DFT results

* perovskite KNbO3, (110) film at +2% biaxial strain, space group P1: DFT (PBEsol) (remark: not checked against measurements; functionals give different space groups; one mode may be slightly unstable) total-energy difference (strained minus stress-free cell) 35.4 meV per formula unit, ⟨σ<sub>∥</sub>⟩ (tension positive) 4.3 GPa